Crystal; System; Theory; Electron affinity [eV]
gallium selenide; two-dimensional crystal, uniaxial ΔL/L_0 = -1.5% along the in-plane direction orthogonal to a shortest lattice vector; PBE+SOC; 3.90